Relaxed structures from a DFT study of B at the Σ11 (113)[1-10] symmetric tilt grain boundary in fcc Ag

They can include metastable forms and reference structures, such as a clean host or a free molecule. Learned potentials proposed many of the starting structures, and made any amorphous part.

A periodic cell (Ag108B), relaxed in r2SCAN:
109
Lattice="12.3151 0 0 0 12.3151 0 0 0 12.3151" pbc="T T T"
Ag 2.045 4.233 2.049
B 2.051 2.054 2.052
Ag 4.229 2.054 2.052
Ag 8.208 2.054 2.052
Ag 12.187 2.053 2.053
Ag 6.185 4.121 2.052
Ag 10.234 4.12 2.051
Ag 4.121 6.182 2.054
Ag 8.209 6.167 2.051
Ag 12.293 6.189 2.051
Ag 2.051 8.211 2.052
Ag 6.167 8.21 2.053
Ag 10.25 8.213 2.051
Ag 4.123 10.234 2.053
Ag 12.296 10.24 2.05
Ag 8.207 10.255 2.053
Ag 2.057 12.19 2.056
Ag 6.183 12.302 2.054
Ag 10.231 12.301 2.052
Ag 6.187 2.054 4.125
Ag 10.236 2.054 4.123
Ag 4.116 4.114 4.116
Ag 8.211 4.115 4.115
Ag 12.298 4.117 4.117
Ag 2.049 6.183 4.125
Ag 6.162 6.159 4.112
Ag 10.257 6.162 4.112
Ag 4.115 8.208 4.116
Ag 8.209 8.211 4.111
Ag 12.301 8.214 4.116
Ag 2.052 10.237 4.127
Ag 6.161 10.261 4.113
Ag 10.257 10.262 4.112
Ag 4.117 12.307 4.117
Ag 8.21 12.307 4.116
Ag 12.301 12.306 4.118
Ag 2.047 2.055 4.23
Ag 10.258 -0.001 6.163
Ag 4.119 2.055 6.182
Ag 8.211 2.054 6.169
Ag 12.295 2.054 6.188
Ag 2.049 4.12 6.187
Ag 6.161 4.108 6.161
Ag 10.258 4.109 6.164
Ag 4.109 6.158 6.162
Ag 8.21 6.159 6.164
Ag 12.308 6.16 6.164
Ag 2.051 8.211 6.17
Ag 6.162 8.209 6.161
Ag 10.257 8.212 6.165
Ag 4.109 10.261 6.161
Ag 8.209 10.263 6.163
Ag 12.309 10.262 6.165
Ag 2.05 12.304 6.184
Ag 6.16 12.313 6.161
Ag 2.051 2.054 8.21
Ag 6.167 2.054 8.207
Ag 10.25 2.053 8.213
Ag 4.114 4.114 8.208
Ag 8.208 4.108 8.21
Ag 12.302 4.114 8.215
Ag 2.05 6.165 8.211
Ag 6.161 6.159 8.209
Ag 10.256 6.16 8.212
Ag 4.109 8.21 8.208
Ag 8.208 8.211 8.21
Ag 12.307 8.212 8.212
Ag 2.052 10.257 8.209
Ag 6.16 10.262 8.207
Ag 10.255 10.264 8.21
Ag 4.115 12.308 8.204
Ag 8.208 12.314 8.21
Ag 12.302 12.308 8.211
Ag 4.121 2.053 10.231
Ag 12.298 2.052 10.237
Ag 2.051 4.119 10.235
Ag 2.05 8.211 10.249
Ag 2.053 12.302 10.232
Ag 10.256 -0.001 10.259
Ag 8.206 2.053 10.25
Ag 6.159 4.108 10.256
Ag 10.257 4.109 10.259
Ag 4.108 6.16 10.255
Ag 8.208 6.159 10.257
Ag 12.307 6.161 10.258
Ag 6.159 8.21 10.255
Ag 10.255 8.213 10.258
Ag 4.109 10.262 10.255
Ag 8.206 10.263 10.256
Ag 12.308 10.264 10.258
Ag 6.159 12.314 10.255
Ag 2.054 2.052 12.189
Ag 6.181 2.053 12.296
Ag 10.23 2.053 12.295
Ag 4.115 4.116 12.302
Ag 8.207 4.115 12.303
Ag 12.3 4.116 12.303
Ag 2.05 6.186 12.293
Ag 6.159 6.16 12.307
Ag 10.256 6.161 12.307
Ag 4.115 8.208 12.303
Ag 8.207 8.211 12.308
Ag 12.301 8.214 12.303
Ag 2.052 10.239 12.295
Ag 6.159 10.261 12.307
Ag 10.255 10.263 12.308
Ag 4.118 12.306 12.302
Ag 8.205 12.308 12.304
Ag 12.301 12.308 12.303

A periodic cell (Ag107B), relaxed in r2SCAN:
108
Lattice="12.3151 0 0 0 12.3151 0 0 0 12.3151" pbc="T T T"
B 8.208 1.47 0.011
Ag 2.05 2.039 0.003
Ag 6.092 2.035 0.001
Ag 10.324 2.034 0
Ag 0.015 4.094 0.002
Ag 4.087 4.093 0
Ag 8.206 4.09 0
Ag 6.153 6.142 0.001
Ag 10.26 6.138 0.004
Ag 2.051 6.153 0.001
Ag 4.105 8.201 0.002
Ag 8.208 8.197 0.002
Ag 12.31 8.2 0.002
Ag 2.049 10.25 0.004
Ag 6.178 10.264 0.001
Ag 10.239 10.262 0.002
Ag 0.01 12.296 0.004
Ag 4.089 12.295 0.001
Ag 10.256 8.203 2.05
Ag 4.12 10.266 2.049
Ag 8.207 10.263 2.033
Ag 12.296 10.265 2.05
Ag 6.198 12.307 2.012
Ag 10.214 12.309 2.009
Ag 0.013 2.04 2.063
Ag 4.093 2.041 2.062
Ag 8.204 2.038 2.121
Ag 2.052 4.103 2.062
Ag 6.141 4.099 2.068
Ag 10.273 4.097 2.067
Ag 8.208 6.138 2.057
Ag -0.001 6.153 2.058
Ag 4.102 6.154 2.058
Ag 2.05 8.213 2.055
Ag 6.159 8.205 2.051
Ag 2.053 12.3 2.06
Ag 2.052 2.037 4.112
Ag 6.147 2.04 4.125
Ag 10.266 2.041 4.119
Ag 0.004 4.095 4.112
Ag 4.099 4.096 4.115
Ag 8.205 4.093 4.126
Ag 2.052 6.154 4.111
Ag 6.153 6.153 4.111
Ag 10.263 6.153 4.108
Ag 4.106 8.212 4.106
Ag 8.209 8.202 4.107
Ag 12.311 8.211 4.103
Ag 2.049 10.26 4.104
Ag 6.162 10.266 4.093
Ag 10.254 10.266 4.089
Ag 4.113 12.307 4.1
Ag 8.206 12.299 4.119
Ag 12.302 12.306 4.097
Ag 0.002 2.037 6.157
Ag 4.097 2.036 6.163
Ag 8.208 2.038 6.161
Ag 2.05 4.095 6.16
Ag 6.146 4.102 6.165
Ag 10.269 4.103 6.158
Ag 0 6.154 6.159
Ag 4.101 6.155 6.162
Ag 8.207 6.152 6.162
Ag 2.05 8.211 6.16
Ag 6.154 8.214 6.16
Ag 10.261 8.212 6.159
Ag 4.105 10.261 6.159
Ag 8.208 10.252 6.159
Ag 12.308 10.26 6.157
Ag 2.05 12.303 6.158
Ag 6.15 12.3 6.162
Ag 10.264 12.3 6.156
Ag 2.047 2.035 8.206
Ag 6.152 2.039 8.204
Ag 10.266 2.039 8.197
Ag 0.001 4.095 8.206
Ag 4.097 4.096 8.209
Ag 8.209 4.092 8.198
Ag 2.049 6.155 8.209
Ag 6.153 6.155 8.212
Ag 10.261 6.152 8.209
Ag 4.103 8.213 8.215
Ag 8.206 8.201 8.214
Ag 12.31 8.211 8.213
Ag 2.048 10.261 8.214
Ag 6.161 10.267 8.229
Ag 10.253 10.264 8.227
Ag 4.11 12.306 8.222
Ag 8.21 12.296 8.198
Ag 12.303 12.307 8.219
Ag 8.21 2.029 10.206
Ag 0.007 2.039 10.257
Ag 4.088 2.039 10.256
Ag 2.049 4.103 10.256
Ag 6.142 4.099 10.252
Ag 10.272 4.098 10.252
Ag 8.207 6.14 10.262
Ag 4.101 6.154 10.261
Ag 12.313 6.154 10.261
Ag 2.049 8.213 10.264
Ag 6.158 8.205 10.27
Ag 10.256 8.202 10.269
Ag 4.117 10.265 10.27
Ag 8.208 10.264 10.288
Ag 12.296 10.264 10.269
Ag 2.047 12.299 10.261
Ag 6.195 12.305 10.306
Ag 10.222 12.304 10.306

A periodic cell (Ag110B), relaxed in r2SCAN with the first 15 atoms held:
111
Lattice="7.2568 4.8136 0 -7.2568 4.8136 0 0 0 27.5464" pbc="T T T"
Ag -2.177 2.419 0
Ag 0.725 2.419 0
Ag 3.628 2.42 0
Ag -0.726 7.233 0
Ag 2.177 7.233 0
Ag -5.08 5.034 1.37
Ag -2.177 5.034 1.37
Ag 0.726 5.034 1.37
Ag 3.628 5.034 1.37
Ag 6.531 5.034 1.37
Ag -5.08 5.034 26.176
Ag -2.177 5.034 26.176
Ag 0.726 5.034 26.176
Ag 3.628 5.034 26.176
Ag 6.531 5.034 26.176
Ag -3.627 2.835 2.516
Ag -0.724 2.834 2.518
Ag 2.177 2.835 2.515
Ag -2.178 7.648 2.518
Ag 0.725 7.648 2.516
Ag 0.728 0.652 3.811
Ag -3.63 5.466 3.811
Ag -0.725 5.465 3.813
Ag 2.177 5.466 3.809
Ag 5.079 5.465 3.813
Ag -2.177 3.27 5.008
Ag 0.727 3.268 5.007
Ag 3.627 3.268 5.007
Ag -0.725 8.083 5.008
Ag 2.177 8.083 5.007
Ag -0.724 1.088 6.269
Ag -5.08 5.903 6.274
Ag -2.179 5.901 6.269
Ag 0.727 5.899 6.268
Ag 3.627 5.899 6.268
Ag -3.628 3.712 7.478
Ag -0.722 3.709 7.477
Ag 2.177 3.709 7.48
Ag 5.077 3.709 7.477
Ag 0.726 8.526 7.478
Ag -2.179 1.526 8.732
Ag -0.723 6.339 8.732
Ag 2.177 6.34 8.737
Ag 0.727 1.527 8.752
Ag -3.63 6.341 8.752
Ag -5.079 4.138 9.94
Ag -2.169 4.149 9.935
Ag 0.732 4.14 9.943
Ag 3.622 4.14 9.943
Ag -0.733 8.962 9.935
Ag -0.749 1.974 11.225
Ag -2.154 6.787 11.225
Ag 0.726 6.771 11.227
Ag 3.628 6.771 11.227
Ag 2.177 1.967 11.252
Ag -6.578 4.56 12.373
Ag -3.581 4.56 12.373
Ag -0.712 4.579 12.398
Ag 2.177 4.596 12.397
Ag 5.067 4.579 12.398
Ag -2.184 2.362 13.777
Ag 0.677 2.432 13.776
B -5.081 5.546 13.777
Ag -3.579 7.246 13.776
Ag -0.719 7.176 13.777
Ag 2.177 7.163 13.775
Ag -6.579 4.559 15.179
Ag -3.581 4.559 15.179
Ag -0.714 4.579 15.154
Ag 2.177 4.595 15.151
Ag 5.067 4.579 15.154
Ag -0.748 1.973 16.326
Ag 2.177 1.967 16.302
Ag -2.155 6.787 16.326
Ag 0.727 6.769 16.324
Ag 3.627 6.769 16.324
Ag -5.08 4.138 17.612
Ag -2.171 4.148 17.615
Ag 0.731 4.14 17.607
Ag 3.622 4.14 17.607
Ag -0.733 8.961 17.614
Ag -2.179 1.525 18.817
Ag 0.727 1.526 18.8
Ag -3.63 6.339 18.8
Ag -0.724 6.339 18.817
Ag 2.177 6.339 18.814
Ag -3.628 3.711 20.071
Ag -0.723 3.709 20.072
Ag 2.177 3.708 20.068
Ag 5.076 3.709 20.072
Ag 0.725 8.525 20.071
Ag -0.724 1.087 21.28
Ag -5.08 5.902 21.276
Ag -2.179 5.9 21.28
Ag 0.726 5.899 21.28
Ag 3.627 5.899 21.28
Ag -2.178 3.268 22.54
Ag 0.727 3.266 22.54
Ag 3.626 3.266 22.54
Ag -0.725 8.081 22.54
Ag 2.177 8.081 22.542
Ag 0.727 0.651 23.736
Ag -3.63 5.464 23.736
Ag -0.725 5.465 23.734
Ag 2.177 5.466 23.735
Ag 5.079 5.465 23.734
Ag -3.628 2.834 25.031
Ag -0.725 2.833 25.029
Ag 2.177 2.834 25.032
Ag -2.178 7.646 25.029
Ag 0.725 7.647 25.031

A periodic cell (Ag110B), relaxed in r2SCAN with the first 15 atoms held:
111
Lattice="7.2568 4.8136 0 -7.2568 4.8136 0 0 0 27.5464" pbc="T T T"
Ag -2.177 2.419 0
Ag 0.725 2.419 0
Ag 3.628 2.42 0
Ag -0.726 7.233 0
Ag 2.177 7.233 0
Ag -5.08 5.034 1.37
Ag -2.177 5.034 1.37
Ag 0.726 5.034 1.37
Ag 3.628 5.034 1.37
Ag 6.531 5.034 1.37
Ag -5.08 5.034 26.176
Ag -2.177 5.034 26.176
Ag 0.726 5.034 26.176
Ag 3.628 5.034 26.176
Ag 6.531 5.034 26.176
Ag -3.628 2.837 2.511
Ag -0.726 2.835 2.514
Ag 2.179 2.837 2.513
Ag 0.726 7.649 2.514
Ag -2.178 7.651 2.513
Ag 0.727 0.66 3.804
Ag -3.628 5.475 3.805
Ag -0.726 5.474 3.804
Ag 2.18 5.472 3.805
Ag 5.078 5.472 3.805
Ag -2.178 3.28 4.996
Ag 0.727 3.283 4.994
Ag 3.629 3.282 4.999
Ag -0.725 8.096 4.994
Ag 2.18 8.093 4.996
Ag -0.727 1.105 6.248
Ag 0.729 5.918 6.248
Ag -5.08 5.921 6.254
Ag -2.175 5.921 6.254
Ag 3.629 5.916 6.259
Ag -3.627 3.734 7.461
Ag -0.724 3.73 7.46
Ag 2.176 3.732 7.47
Ag 5.083 3.732 7.47
Ag 0.726 8.543 7.46
Ag -2.181 1.549 8.722
Ag 0.712 1.546 8.711
Ag -3.627 6.351 8.716
Ag -0.71 6.359 8.711
Ag 2.183 6.362 8.722
Ag -5.072 4.142 9.928
Ag -2.182 4.142 9.928
Ag 0.704 4.177 9.935
Ag 3.63 4.196 9.925
Ag -0.702 8.991 9.935
Ag 2.1 1.917 11.194
Ag -0.73 1.991 11.228
Ag -2.098 6.731 11.194
Ag 0.732 6.805 11.227
Ag 3.63 6.787 11.265
B 3.628 3.279 11.966
Ag -6.483 4.563 12.419
Ag -3.627 4.567 12.416
Ag -0.771 4.563 12.419
Ag 2.031 4.661 12.472
Ag 5.228 4.66 12.472
Ag 0.701 2.344 13.803
Ag -2.18 2.391 13.816
Ag -0.698 7.157 13.803
Ag 2.182 7.205 13.816
Ag -3.627 7.107 13.916
Ag -3.627 4.545 15.191
Ag -6.542 4.564 15.173
Ag -0.713 4.564 15.173
Ag 2.177 4.551 15.206
Ag 5.081 4.551 15.206
Ag -0.727 1.949 16.334
Ag 0.729 6.762 16.334
Ag 3.629 6.751 16.337
Ag 2.169 1.929 16.359
Ag -2.167 6.743 16.359
Ag -5.081 4.123 17.629
Ag -2.174 4.123 17.629
Ag 0.721 4.125 17.629
Ag 3.629 4.117 17.632
Ag -0.719 8.939 17.629
Ag -2.176 1.506 18.819
Ag 0.723 1.508 18.829
Ag -3.628 6.32 18.839
Ag -0.722 6.322 18.829
Ag 2.177 6.319 18.819
Ag -3.628 3.69 20.078
Ag -0.726 3.693 20.085
Ag 2.177 3.694 20.083
Ag 5.081 3.694 20.083
Ag 0.727 8.507 20.085
Ag -0.727 1.073 21.29
Ag -5.079 5.886 21.292
Ag -2.176 5.886 21.292
Ag 0.728 5.886 21.29
Ag 3.629 5.886 21.282
Ag -2.178 3.259 22.549
Ag 2.179 8.072 22.549
Ag 0.728 3.258 22.552
Ag 3.629 3.259 22.55
Ag -0.727 8.072 22.552
Ag 0.726 0.643 23.742
Ag -3.628 5.459 23.742
Ag -0.725 5.457 23.742
Ag 2.179 5.458 23.74
Ag 5.078 5.458 23.74
Ag -3.628 2.831 25.033
Ag -0.726 2.83 25.034
Ag 2.179 2.831 25.035
Ag -2.178 7.645 25.035
Ag 0.726 7.644 25.034

A periodic cell (Ag110B), relaxed in r2SCAN with the first 15 atoms held:
111
Lattice="7.2568 4.8136 0 -7.2568 4.8136 0 0 0 27.5464" pbc="T T T"
Ag -2.177 2.419 0
Ag 0.725 2.419 0
Ag 3.628 2.42 0
Ag -0.726 7.233 0
Ag 2.177 7.233 0
Ag -5.08 5.034 1.37
Ag -2.177 5.034 1.37
Ag 0.726 5.034 1.37
Ag 3.628 5.034 1.37
Ag 6.531 5.034 1.37
Ag -5.08 5.034 26.176
Ag -2.177 5.034 26.176
Ag 0.726 5.034 26.176
Ag 3.628 5.034 26.176
Ag 6.531 5.034 26.176
Ag -3.63 2.838 2.51
Ag -0.724 2.838 2.513
Ag 2.175 2.837 2.513
Ag -2.175 7.652 2.51
Ag 0.726 7.652 2.511
Ag 0.726 0.662 3.8
Ag -3.625 5.478 3.796
Ag -0.723 5.475 3.804
Ag 2.174 5.475 3.804
Ag 5.076 5.478 3.796
Ag -2.179 3.289 4.985
Ag 0.726 3.283 5
Ag 3.63 3.289 4.984
Ag -0.726 8.1 4.994
Ag 2.177 8.1 4.994
Ag -0.74 1.104 6.238
Ag -5.065 5.918 6.238
Ag -2.18 5.925 6.252
Ag 0.726 5.927 6.254
Ag 3.631 5.925 6.252
Ag -3.612 3.725 7.46
Ag -0.731 3.741 7.454
Ag 2.182 3.741 7.454
Ag 5.063 3.725 7.459
Ag 0.726 8.532 7.463
Ag 0.726 1.597 8.632
Ag -2.192 1.551 8.747
Ag -0.725 6.329 8.732
Ag 2.176 6.329 8.732
Ag -3.614 6.365 8.747
Ag -4.998 4.088 9.92
Ag -0.807 8.901 9.92
Ag -2.158 4.159 9.958
Ag 0.726 4.15 9.97
Ag 3.609 4.159 9.958
B 0.725 0.68 10.599
Ag -0.819 2.023 11.348
Ag 2.27 2.023 11.348
Ag -2.157 6.759 11.275
Ag 0.725 6.76 11.257
Ag 3.608 6.759 11.275
Ag -3.6 4.547 12.44
Ag 5.051 4.547 12.44
Ag -6.531 4.498 12.538
Ag -0.719 4.598 12.455
Ag 2.17 4.598 12.455
Ag -2.199 2.365 13.843
Ag 0.726 2.376 13.848
Ag -3.606 7.179 13.843
Ag -0.721 7.167 13.839
Ag 2.172 7.167 13.839
Ag -6.531 4.552 15.244
Ag -3.641 4.569 15.191
Ag -0.733 4.555 15.196
Ag 2.184 4.555 15.196
Ag 5.092 4.569 15.191
Ag -0.727 1.949 16.352
Ag 2.178 1.949 16.352
Ag 0.726 6.749 16.355
Ag -2.176 6.762 16.351
Ag 3.628 6.762 16.351
Ag -2.181 4.134 17.633
Ag 0.726 4.132 17.631
Ag 3.633 4.134 17.633
Ag -5.076 4.13 17.653
Ag -0.73 8.943 17.653
Ag -2.176 1.518 18.833
Ag 0.726 1.517 18.829
Ag -3.629 6.332 18.833
Ag -0.727 6.327 18.83
Ag 2.178 6.327 18.83
Ag -3.626 3.699 20.093
Ag -0.724 3.7 20.084
Ag 2.175 3.7 20.084
Ag 5.078 3.699 20.093
Ag 0.726 8.511 20.095
Ag -0.723 1.079 21.295
Ag -5.082 5.892 21.295
Ag -2.176 5.893 21.295
Ag 0.726 5.894 21.294
Ag 3.627 5.893 21.295
Ag -2.174 3.263 22.554
Ag 0.726 3.264 22.552
Ag 3.625 3.263 22.554
Ag -0.725 8.077 22.557
Ag 2.177 8.077 22.557
Ag 0.726 0.648 23.746
Ag -3.629 5.461 23.742
Ag -0.725 5.461 23.744
Ag 2.176 5.461 23.744
Ag 5.08 5.461 23.742
Ag -3.627 2.832 25.036
Ag -0.724 2.832 25.037
Ag 2.175 2.832 25.037
Ag -2.178 7.646 25.036
Ag 0.726 7.647 25.038

A periodic cell (Ag110B), relaxed in r2SCAN with the first 15 atoms held:
111
Lattice="7.2568 4.8136 0 -7.2568 4.8136 0 0 0 27.5464" pbc="T T T"
Ag -2.177 2.419 0
Ag 0.725 2.419 0
Ag 3.628 2.42 0
Ag -0.726 7.233 0
Ag 2.177 7.233 0
Ag -5.08 5.034 1.37
Ag -2.177 5.034 1.37
Ag 0.726 5.034 1.37
Ag 3.628 5.034 1.37
Ag 6.531 5.034 1.37
Ag -5.08 5.034 26.176
Ag -2.177 5.034 26.176
Ag 0.726 5.034 26.176
Ag 3.628 5.034 26.176
Ag 6.531 5.034 26.176
Ag -3.63 2.837 2.512
Ag -0.726 2.839 2.507
Ag 2.177 2.839 2.51
Ag -2.176 7.653 2.507
Ag 0.728 7.651 2.512
Ag 0.727 0.665 3.802
Ag -3.628 5.479 3.802
Ag -0.724 5.48 3.794
Ag 2.177 5.476 3.807
Ag 5.078 5.48 3.794
Ag -2.176 3.287 4.992
Ag 0.717 3.284 4.989
Ag 3.638 3.284 4.989
Ag -0.726 8.101 4.992
Ag 2.178 8.103 4.996
Ag -0.744 1.1 6.243
Ag -2.158 5.914 6.243
Ag -5.079 5.907 6.254
Ag 0.725 5.925 6.251
Ag 3.63 5.925 6.251
Ag 2.178 3.768 7.413
Ag -3.63 3.7 7.477
Ag -0.745 3.733 7.485
Ag 5.1 3.733 7.485
Ag 0.728 8.514 7.477
Ag 0.626 1.458 8.713
Ag -3.526 6.272 8.713
Ag -2.196 1.543 8.757
Ag -0.705 6.357 8.757
Ag 2.178 6.356 8.773
B 2.178 2.813 9.396
Ag -5.079 4.134 9.983
Ag -2.194 4.122 9.995
Ag 0.634 4.21 10.029
Ag 3.723 4.21 10.029
Ag -0.707 8.936 9.995
Ag -0.741 1.934 11.299
Ag -2.16 6.748 11.299
Ag 0.727 6.776 11.306
Ag 3.63 6.777 11.306
Ag 2.178 1.907 11.396
Ag -6.531 4.543 12.471
Ag -3.626 4.543 12.471
Ag -0.746 4.556 12.477
Ag 2.178 4.57 12.464
Ag 5.102 4.556 12.477
Ag -2.176 2.35 13.836
Ag 0.716 2.353 13.846
Ag -3.618 7.167 13.846
Ag -0.726 7.163 13.835
Ag 2.177 7.16 13.831
Ag -6.534 4.556 15.204
Ag -3.626 4.556 15.204
Ag -0.724 4.555 15.208
Ag 2.176 4.553 15.197
Ag 5.077 4.555 15.208
Ag 0.727 6.76 16.343
Ag 3.626 6.76 16.343
Ag -0.728 1.943 16.353
Ag 2.177 1.945 16.353
Ag -2.175 6.756 16.353
Ag -5.08 4.131 17.634
Ag -2.177 4.129 17.64
Ag 0.727 4.131 17.637
Ag 3.626 4.131 17.637
Ag -0.726 8.943 17.64
Ag -2.18 1.513 18.829
Ag 0.726 1.514 18.83
Ag -3.629 6.327 18.83
Ag -0.723 6.327 18.829
Ag 2.176 6.328 18.823
Ag -3.63 3.699 20.087
Ag -0.725 3.698 20.09
Ag 2.177 3.697 20.089
Ag 5.078 3.698 20.09
Ag 0.727 8.513 20.087
Ag -0.726 1.078 21.294
Ag -5.08 5.892 21.295
Ag -2.177 5.892 21.294
Ag 0.727 5.892 21.292
Ag 3.626 5.892 21.292
Ag -2.178 3.263 22.551
Ag 0.727 3.263 22.554
Ag 3.627 3.263 22.554
Ag -0.725 8.077 22.551
Ag 2.177 8.076 22.552
Ag 0.726 0.648 23.744
Ag -3.629 5.462 23.744
Ag -0.725 5.461 23.743
Ag 2.177 5.46 23.744
Ag 5.079 5.461 23.743
Ag -3.628 2.832 25.034
Ag -0.726 2.832 25.034
Ag 2.177 2.832 25.038
Ag -2.177 7.645 25.034
Ag 0.726 7.645 25.034

A periodic cell (Ag109B), relaxed in r2SCAN with the first 15 atoms held:
110
Lattice="7.2568 4.8136 0 -7.2568 4.8136 0 0 0 27.5464" pbc="T T T"
Ag -2.177 2.419 0
Ag 0.725 2.419 0
Ag 3.628 2.42 0
Ag -0.726 7.233 0
Ag 2.177 7.233 0
Ag -5.08 5.034 1.37
Ag -2.177 5.034 1.37
Ag 0.726 5.034 1.37
Ag 3.628 5.034 1.37
Ag 6.531 5.034 1.37
Ag -5.08 5.034 26.176
Ag -2.177 5.034 26.176
Ag 0.726 5.034 26.176
Ag 3.628 5.034 26.176
Ag 6.531 5.034 26.176
Ag -3.625 2.849 2.525
Ag -0.729 2.849 2.525
Ag 2.175 2.848 2.519
Ag -2.177 7.661 2.513
Ag 0.728 7.661 2.519
Ag 0.729 0.686 3.811
Ag -3.623 5.495 3.813
Ag -0.731 5.495 3.813
Ag 2.173 5.5 3.811
Ag 5.08 5.501 3.815
Ag -2.177 3.317 5.028
Ag 0.721 3.319 5.012
Ag 3.626 3.315 4.994
Ag -0.724 8.129 4.994
Ag 2.181 8.133 5.012
Ag -0.717 1.153 6.27
Ag -5.068 5.968 6.268
Ag -2.177 5.958 6.286
Ag 0.714 5.968 6.268
Ag 3.619 5.967 6.27
Ag 5.08 3.76 7.442
Ag -3.632 3.795 7.51
Ag -0.722 3.795 7.51
Ag 2.171 3.791 7.471
Ag 0.731 8.605 7.471
Ag -2.177 1.627 8.697
Ag 0.769 1.633 8.737
Ag 2.133 6.447 8.737
Ag -3.623 6.416 8.787
Ag -0.731 6.416 8.787
Ag 3.619 4.217 9.874
Ag -0.716 9.031 9.874
Ag -5.131 4.258 10.007
Ag -2.177 4.278 9.986
Ag 0.777 4.258 10.008
Ag -0.678 2.089 11.153
Ag 3.58 6.902 11.153
Ag 2.19 2.077 11.317
B 5.08 5.181 11.346
Ag 0.713 6.891 11.317
Ag -2.177 6.945 11.388
Ag -3.686 4.585 12.405
Ag -0.669 4.585 12.405
Ag 3.318 4.563 12.642
Ag 6.841 4.563 12.642
Ag -2.177 2.217 13.678
Ag 0.728 2.279 13.751
Ag 2.175 7.093 13.751
Ag -3.649 6.939 13.906
Ag -0.705 6.939 13.906
Ag 5.08 4.406 15.004
Ag -6.459 4.432 15.1
Ag 2.105 4.432 15.1
Ag -3.599 4.382 15.156
Ag -0.755 4.382 15.156
Ag -0.737 1.787 16.253
Ag 2.157 1.819 16.324
Ag 0.745 6.632 16.324
Ag 3.639 6.601 16.253
Ag -2.177 6.621 16.352
Ag 3.633 4.023 17.537
Ag -0.73 8.836 17.537
Ag -5.074 4.013 17.587
Ag -2.177 3.995 17.606
Ag 0.72 4.013 17.587
Ag 0.711 1.41 18.784
Ag -3.635 6.226 18.798
Ag -0.719 6.226 18.798
Ag 2.192 6.224 18.783
Ag 5.08 6.218 18.773
Ag 2.182 3.617 20.035
Ag 5.08 3.617 20.028
Ag 0.72 8.431 20.035
Ag -3.629 3.613 20.057
Ag -0.725 3.613 20.057
Ag -0.731 1.01 21.263
Ag -5.085 5.826 21.263
Ag -2.177 5.828 21.265
Ag 0.731 5.826 21.263
Ag 3.634 5.823 21.263
Ag -2.177 3.214 22.535
Ag 0.728 3.213 22.526
Ag 3.629 3.214 22.522
Ag -0.727 8.027 22.522
Ag 2.174 8.027 22.526
Ag 0.723 0.614 23.726
Ag -3.629 5.429 23.727
Ag -0.725 5.429 23.727
Ag 2.18 5.427 23.726
Ag 5.08 5.425 23.73
Ag -3.63 2.818 25.025
Ag -0.724 2.819 25.025
Ag 2.178 2.819 25.022
Ag -2.177 7.633 25.023
Ag 0.725 7.633 25.022

A periodic cell (Ag109B), relaxed in r2SCAN with the first 15 atoms held:
110
Lattice="7.2568 4.8136 0 -7.2568 4.8136 0 0 0 27.5464" pbc="T T T"
Ag -2.177 2.419 0
Ag 0.725 2.419 0
Ag 3.628 2.42 0
Ag -0.726 7.233 0
Ag 2.177 7.233 0
Ag -5.08 5.034 1.37
Ag -2.177 5.034 1.37
Ag 0.726 5.034 1.37
Ag 3.628 5.034 1.37
Ag 6.531 5.034 1.37
Ag -5.08 5.034 26.176
Ag -2.177 5.034 26.176
Ag 0.726 5.034 26.176
Ag 3.628 5.034 26.176
Ag 6.531 5.034 26.176
Ag -3.627 2.834 2.523
Ag -0.725 2.832 2.524
Ag 2.177 2.833 2.52
Ag -2.177 7.647 2.522
Ag 0.726 7.646 2.522
Ag 0.729 0.647 3.819
Ag -3.63 5.46 3.82
Ag -0.726 5.46 3.819
Ag 2.178 5.461 3.816
Ag 5.08 5.46 3.819
Ag -2.176 3.263 5.022
Ag 0.727 3.261 5.016
Ag 3.627 3.26 5.014
Ag -0.724 8.076 5.018
Ag 2.178 8.077 5.021
Ag -0.722 1.078 6.282
Ag -5.08 5.894 6.291
Ag -2.18 5.892 6.286
Ag 0.729 5.89 6.277
Ag 3.628 5.89 6.282
Ag -3.627 3.703 7.497
Ag -0.717 3.694 7.495
Ag 2.179 3.696 7.494
Ag 5.074 3.694 7.489
Ag 0.725 8.514 7.498
Ag -2.178 1.512 8.749
Ag -0.72 6.317 8.746
Ag 0.734 1.51 8.78
Ag -3.635 6.326 8.784
Ag 2.178 6.326 8.755
Ag -0.742 8.946 9.947
Ag -5.078 4.124 9.964
Ag -2.166 4.133 9.957
Ag 0.744 4.115 9.965
Ag 3.619 4.115 9.964
Ag -0.737 1.962 11.244
Ag 0.713 6.759 11.241
Ag 3.63 6.759 11.243
Ag -2.162 6.778 11.252
Ag 2.212 1.952 11.354
Ag -6.591 4.541 12.384
Ag -3.577 4.572 12.395
Ag -0.712 4.57 12.407
Ag 2.19 4.587 12.408
Ag 5.047 4.553 12.408
Ag -2.174 2.347 13.777
Ag 0.737 2.441 13.78
B -5.053 5.576 13.764
Ag -0.779 7.179 13.778
Ag 2.167 7.15 13.775
Ag -3.578 4.582 15.149
Ag -0.713 4.572 15.145
Ag 2.192 4.589 15.141
Ag 5.055 4.557 15.145
Ag -6.583 4.547 15.166
Ag 2.213 1.958 16.209
Ag -0.734 1.965 16.31
Ag -2.162 6.78 16.301
Ag 0.716 6.763 16.309
Ag 3.63 6.764 16.306
Ag -5.076 4.13 17.586
Ag -2.169 4.137 17.59
Ag 0.745 4.121 17.585
Ag 3.622 4.121 17.587
Ag -0.737 8.949 17.602
Ag -2.177 1.516 18.8
Ag 0.734 1.512 18.774
Ag -3.633 6.329 18.769
Ag -0.719 6.321 18.804
Ag 2.179 6.33 18.794
Ag -3.625 3.706 20.052
Ag -0.718 3.697 20.053
Ag 2.18 3.699 20.054
Ag 5.076 3.698 20.06
Ag 0.727 8.516 20.052
Ag -0.722 1.08 21.267
Ag -5.078 5.896 21.259
Ag -2.178 5.894 21.264
Ag 0.73 5.892 21.27
Ag 3.629 5.893 21.266
Ag -2.176 3.263 22.526
Ag 0.728 3.262 22.531
Ag 3.628 3.261 22.533
Ag -0.722 8.077 22.53
Ag 2.179 8.078 22.529
Ag 0.729 0.647 23.729
Ag -3.629 5.461 23.729
Ag -0.726 5.461 23.727
Ag 2.179 5.463 23.729
Ag 5.08 5.461 23.728
Ag -3.627 2.833 25.023
Ag -0.725 2.832 25.023
Ag 2.177 2.832 25.027
Ag -2.176 7.646 25.025
Ag 0.727 7.646 25.025
